Calculated properties

TASK predicts that interstitially incorporated C close to where the SiO₂ film meets the 4H-SiC(11̄00) substrate (5.1 Å from interface 2 in the amorphous SiO₂ layer, with 1 O and 1 Si nearest neighbors at charge +2 versus 1 O and 2 Si at charge -2) (remark: one site in one model; a metastable level in HSE06; includes a wider rearrangement of the stack; the same calculation in HSE06 missed its lab check) has a thermodynamic transition level ε(+1/0) relative to the 4H-SiC valence band maximum of 0.74 eV.